{"compound": "Sc2TiB6", "space_group": "P-31m", "system": "Lu substituting for Sc, 1 in 12", "method": "r²SCAN", "substitution energy E_sub [eV]": 0.64}
{"compound": "trigonal titanium tantalum aluminum carbide (TiTa5Al2C4)", "space_group": "No. 156", "system": "silicon replacing aluminum (next to 6 Al and 6 Ta), 1 in 8", "method": "GGA-PBEsol", "substitution energy E_sub [eV]": 0.18}
{"compound": "rhombohedral LaCuO3", "system": "lead replacing copper, 1 in 8", "method": "r2SCAN+SOC", "remark": "doubtful", "substitution energy E_sub [eV]": 0.62}
{"compound": "trigonal intermetallic Mg3TiZn8", "space_group": "No. 156", "system": "cadmium replacing magnesium (next to 4 Mg and 12 Zn), 1 in 9", "method": "r2SCAN+SOC", "remark": "doubtful: it includes the strain energy of another functional's geometry", "substitution energy E_sub [eV]": 0.34}
{"compound": "cubic intermetallic V15Ru", "space_group": "No. 221", "system": "chromium replacing vanadium (site 4 of 4), 1 in 30", "method": "MACE-MPA-0 (machine-learned potential)", "substitution energy E_sub [eV]": 0.03}
{"compound": "hexagonal Sb2Te", "system": "arsenic replacing antimony (site 1 of 3), 1 in 24", "method": "SOGGA", "remark": "doubtful: it includes the strain energy of another functional's geometry", "substitution energy E_sub [eV]": 0.11}
{"compound": "triclinic Sn6CGe5", "space_group": "No. 1", "system": "silicon replacing germanium (site 5 of 5), 1 in 10", "method": "rMS-RPBEl", "remark": "doubtful: it includes the strain energy of another functional's geometry", "substitution energy E_sub [eV]": 0.29}
{"compound": "orthorhombic intermetallic Ni5Al", "space_group": "No. 65", "system": "gallium replacing aluminum, 1 in 6", "method": "PET-OMat-S (machine-learned potential)", "substitution energy E_sub [eV]": 0.61}
{"compound": "Pb3O4", "space_group": "P42/mbc", "system": "P substituting for Pb (3-fold site), 1 in 12", "method": "AM05", "remark": "doubtful: it includes the strain energy of another functional's geometry", "substitution energy E_sub [eV]": -0.86}
{"compound": "orthorhombic HfTe5 (hafnium pentatelluride)", "space_group": "No. 63", "system": "tantalum replacing hafnium, 1 in 6", "method": "MACE-MPA-0 (machine-learned potential)", "remark": "doubtful: it includes the strain energy of another functional's geometry", "substitution energy E_sub [eV]": 1.46}
{"compound": "tetragonal barium tantalum oxide (Ba2Ta5O9)", "space_group": "No. 123", "system": "sulfur replacing oxygen (site 1 of 4), 1 in 18", "method": "GGA-PBEsol", "remark": "doubtful: two programs disagree under PBEsol", "substitution energy E_sub [eV]": 5.53}
{"compound": "La3IrO7", "space_group": "Cmcm", "system": "Pt substituting for Ir, 1 in 4", "method": "GGA-PBEsol", "substitution energy E_sub [eV]": 0.53}
{"compound": "tetragonal platinum aluminum oxide (PtAlO4)", "space_group": "No. 109", "system": "nitrogen replacing oxygen (next to 2 Al and 1 Pt), 1 in 16", "method": "HSE", "substitution energy E_sub [eV]": 3.87}
{"compound": "orthorhombic strontium nitride (SrN6)", "space_group": "No. 70", "system": "sulfur replacing nitrogen (3-fold site), 1 in 36", "method": "r²SCAN", "substitution energy E_sub [eV]": 1.14}
{"compound": "orthorhombic chromium aluminum boride (Cr4AlB6)", "space_group": "No. 65", "system": "indium replacing aluminum, 1 in 4", "method": "r2SCAN+rVV10", "substitution energy E_sub [eV]": 2.08}
{"compound": "cubic intermetallic TiCo4Cu", "space_group": "No. 216", "system": "platinum replacing copper, 1 in 4", "method": "MACE-MPA-0 (machine-learned potential)", "substitution energy E_sub [eV]": -1.16}
{"compound": "Y4InS2", "space_group": "P21/m", "system": "Ga substituting for In, 1 in 4", "method": "HSE", "substitution energy E_sub [eV]": -0.10}
{"compound": "tetragonal calcium nickel phosphide (Ca2Ni3P4)", "space_group": "No. 115", "system": "platinum replacing nickel (site 1 of 3), 1 in 12", "method": "OFR2", "remark": "doubtful: it includes the strain energy of another functional's geometry", "substitution energy E_sub [eV]": 0.21}
{"compound": "tetragonal zirconium vanadium boride (ZrV2B2)", "space_group": "No. 139", "system": "tantalum replacing vanadium, 1 in 10", "method": "r2SCAN+SOC", "substitution energy E_sub [eV]": 0.68}
{"compound": "monoclinic ordered Na0.5Li0.5HS", "space_group": "No. 5", "system": "arsenic replacing sulfur, 1 in 8", "method": "SOGGA", "substitution energy E_sub [eV]": 2.89}
{"compound": "wolframite indium orthotantalate", "space_group": "No. 13", "system": "palladium replacing tantalum, 1 in 4", "method": "r2SCAN+D3(BJ)-ATM", "substitution energy E_sub [eV]": 11.23}
{"compound": "rhombohedral calcium copper arsenide (CaCu4As2)", "space_group": "No. 166", "system": "zinc replacing copper (next to 4 As and 6 Cu), 1 in 16", "method": "GAM", "remark": "doubtful: it includes the strain energy of another functional's geometry", "substitution energy E_sub [eV]": 0.17}
{"compound": "tetragonal lanthanum silver antimonide (La5Ag2Sb)", "space_group": "No. 140", "system": "magnesium replacing silver, 1 in 8", "method": "PET-MAD-S 1.6 (machine-learned potential)", "substitution energy E_sub [eV]": 0.45}
{"compound": "rhombohedral intermetallic Sr3Pd7In2", "space_group": "No. 166", "system": "sodium replacing strontium (20-fold site), 1 in 12", "method": "rMS-RPBEl", "remark": "doubtful: it includes the strain energy of another functional's geometry", "substitution energy E_sub [eV]": 0.76}